DFT results

With r2SCAN meta-GGA, we obtain for Ta2Ti2Ir3Rh [Fmmm] (at the lattice parameters of Ta2Mn2Ir3Rh) a mean nearest-neighbour distance of 2.716 angstrom and an average distance from the Ti site to its 12 nearest neighbors of 2.768 angstrom.
With r2SCAN meta-GGA, we obtain for SrPbCl4 [P4/mmm] a formation energy per atom of -2.12 eV atom⁻¹.